| formula | symmetry | case | method | remark | result | experiment |
|---|---|---|---|---|---|---|
| CKNSe | P2_1/c | Rb incorporated on the K sublattice, 1 out of 8 | B1WC | - | computed largest E_g near the Fermi energy 4.778 eV; computed gap between the highest occupied and lowest unoccupied levels 4.778 eV | - |
| Ag₂InGaO₄ | P3̄m1, no. 164 | - | GAM | - | computed largest E_g near the Fermi energy 0.550 eV; computed gap between the highest occupied and lowest unoccupied levels 0.550 eV | - |
| Cd₃HgSe₂Te₂ | Cmm2, no. 35 | antimony substituting for tellurium (Sb_Te), 1 out of 8 | LAK | - | computed largest E_g near the Fermi energy 0.531 eV; computed gap between the highest occupied and lowest unoccupied levels 0.000 eV | - |
| BaCaAg₂As₂ | P3̄m1, no. 164 | - | DFT-HSE06 | - | computed largest E_g near the Fermi energy 0.512 eV; computed gap between the highest occupied and lowest unoccupied levels 0.512 eV | - |
| Sc₅InN₆ | Pmmm, no. 47 | - | DFT (LDA) | - | computed largest E_g near the Fermi energy 0.339 eV; computed gap between the highest occupied and lowest unoccupied levels 0.339 eV | - |
| ScGe₂TaO₈ | I4̄m2, no. 119 | neutral hydrogen at an interstitial site (Hᵢ), simulation box of 24 atoms | DFT (LDA) | - | computed largest E_g near the Fermi energy 3.580 eV; computed gap between the highest occupied and lowest unoccupied levels 0.000 eV | - |
| Cd₂HgSe₃ | Cm, no. 8 | - | DD-r2SCANH | - | computed largest E_g near the Fermi energy 1.092 eV; computed gap between the highest occupied and lowest unoccupied levels 1.092 eV | - |
| Hf₂Sn₂S₅Se₃ | P3m1, no. 156 | iodine substituting for sulfur (I_S) (site 4 of 5), 1 out of 15 | vdW-DF-cx | doubtful | computed largest E_g near the Fermi energy 0.232 eV | - |
| GeSb₄STe₆ | P3̄m1, no. 164 | titanium substituting for antimony (Ti_Sb) (next to 6 Te), 1 out of 16 | revM06 | doubtful: the moment doesn't fit the electron count, so bands are partly filled on this k-mesh | computed largest E_g near the Fermi energy 0.351 eV; computed gap between the highest occupied and lowest unoccupied levels 0.000 eV; M_tot per cell 0.500 μ_B; largest local magnetic moment (spin contribution) 0.582 μ_B | - |
| CdRh2O4 | I41/amd | - | M06-2X | - | computed largest E_g near the Fermi energy 6.329 eV; computed gap between the highest occupied and lowest unoccupied levels 6.329 eV | - |
| Cs₃RbCu₂P₂ | Pm, no. 6 | arsenic substituting for phosphorus (As_P) (10-fold site), 1 out of 8 | r2SCAN+D4 | - | computed largest E_g near the Fermi energy 0.944 eV; computed gap between the highest occupied and lowest unoccupied levels 0.944 eV | - |
| ZrMo2O8 | C2/c | - | HSE12 | - | computed largest E_g near the Fermi energy 4.814 eV; computed gap between the highest occupied and lowest unoccupied levels 4.814 eV | - |
| Sb₆S₂Te₇ | P1̄, no. 2 | neutral sulfur interstitial (Sᵢ), simulation box of 30 atoms | HSE06+D3(BJ) | - | computed largest E_g near the Fermi energy 0.394 eV; computed gap between the highest occupied and lowest unoccupied levels 0.394 eV | - |
| SnGeSSe₃ | P3m1, no. 156 | - | r2SCANh | - | computed largest E_g near the Fermi energy 0.616 eV; computed gap between the highest occupied and lowest unoccupied levels 0.616 eV | - |
| BaSc₂ZrO₆ | Pmn2₁, no. 31 | lanthanum substituting for barium (La_Ba), 1 out of 4 | DFT-HSE06 | - | computed largest E_g near the Fermi energy 4.869 eV; computed gap between the highest occupied and lowest unoccupied levels 0.018 eV; M_tot per cell 1 μ_B; largest local magnetic moment (spin contribution) 0.108 μ_B | - |
| cubic Y2O3 | Ia-3 | H substituting for O, 1 in 24 | GW (G0W0@HSE06) | - | computed largest E_g near the Fermi energy 3.680 eV; computed gap between the highest occupied and lowest unoccupied levels 2.213 eV | undoped Y2O3 (Ia-3): band gap = 5.6 eV (approximate value) |
| La₃ScO₆ | Cmc2₁, no. 36 | - | DFT-HSE06 | - | computed largest E_g near the Fermi energy 5.469 eV; computed gap between the highest occupied and lowest unoccupied levels 5.469 eV | - |
| CdZn₇O₈ | P3m1, no. 156 | - | r2SCAN+D4 | - | computed largest E_g near the Fermi energy 0.587 eV; computed gap between the highest occupied and lowest unoccupied levels 0.587 eV | - |
| magnesium orthogermanate | I4₁/amd, no. 141 | - | r2SCAN0 | - | computed largest E_g near the Fermi energy 6.455 eV; computed gap between the highest occupied and lowest unoccupied levels 6.455 eV | Mg2GeO4 (spinel, Fd-3m): optical gap = 5.1 eV (film, spectroscopic ellipsometry) |
| Tl₂ZrSe₃ | P2₁/m, no. 11 | neutral argon at an interstitial site (Arᵢ), simulation box of 24 atoms | DFT-HSE06 | - | computed largest E_g near the Fermi energy 1.147 eV; computed gap between the highest occupied and lowest unoccupied levels 1.147 eV | - |
| LaAuS₂ | R3̄m, no. 166 | - | N12-SX | - | computed largest E_g near the Fermi energy 3.377 eV; computed gap between the highest occupied and lowest unoccupied levels 3.377 eV | - |
| rutile nickelous fluoride | - | antimony substituting for nickel (Sb_Ni), 1 out of 8 | DFT-PBEsol | doubtful: the moment doesn't fit the electron count, so bands are partly filled on this k-mesh | computed largest E_g near the Fermi energy 1.020 eV; computed gap between the highest occupied and lowest unoccupied levels 0.000 eV | undoped NiF2 (P42/mnm): band gap = 9.0 eV |
| Zn₆S₅Se | C2, no. 5 | neutral selenium-on-sulfur antisite defect (Se_S) (site 3 of 3), simulation box of 36 atoms | DFT-HSE06 | - | computed largest E_g near the Fermi energy 3.027 eV; computed gap between the highest occupied and lowest unoccupied levels 3.027 eV | - |
| Sn₂ZnO₃ | Pmmn, no. 59 | neutral missing oxygen atom (v_O) (next to 3 Sn and 1 Zn), simulation box of 24 atoms | rVV10 | - | computed largest E_g near the Fermi energy 0.576 eV; computed gap between the highest occupied and lowest unoccupied levels 0.576 eV | - |
| SrAg₂SeTe | P3m1, no. 156 | - | GW (G0W0@r2SCAN) | - | computed largest E_g near the Fermi energy 1.178 eV; computed gap between the highest occupied and lowest unoccupied levels 1.178 eV | - |
| LaNiO₆At | P312, no. 149 | neutral lanthanum interstitial (Laᵢ), simulation box of 27 atoms | DFT-r2SCAN | - | computed largest E_g near the Fermi energy 0.434 eV; computed gap between the highest occupied and lowest unoccupied levels 0.434 eV | - |
| MgCoF₄ | Cmmm, no. 65 | +1% biaxial strain in the (001) plane, {001} in the parent tetragonal cell | DFT-HSE06 | doubtful | computed largest E_g near the Fermi energy 4.932 eV | - |
| K₂HfH₆ | P6̄2m, no. 189 | sodium substituting for potassium (Na_K), 1 out of 12 | DFT-HSE06 | - | computed largest E_g near the Fermi energy 4.828 eV; computed gap between the highest occupied and lowest unoccupied levels 4.828 eV | - |
| GaAlSe3 | - | neutral Al vacancy in a sheet, 60-atom cell | HISS | - | computed largest E_g near the Fermi energy 2.129 eV; M_tot per cell 3 μ_B; largest local magnetic moment (spin contribution) 0.542 μ_B | - |
| Mg₂Zr₃O₈ | C2/m, no. 12 | antimony substituting for zirconium (Sb_Zr) (site 2 of 2), 1 out of 6 | DFT (LDA) | - | computed largest E_g near the Fermi energy 1.865 eV; computed gap between the highest occupied and lowest unoccupied levels 0.000 eV | - |
| Ba3MoO6 | P21/c | Rb substituting for Ba (6-fold site), 1 in 12 | r2SCAN+rVV10 | - | computed largest E_g near the Fermi energy 1.779 eV; computed gap between the highest occupied and lowest unoccupied levels 0.650 eV | - |
| Ba2Sr2Ge2AsSe7 | P1 | middle pair | HISS | - | computed largest E_g near the Fermi energy 1.680 eV; computed gap between the highest occupied and lowest unoccupied levels 1.680 eV | - |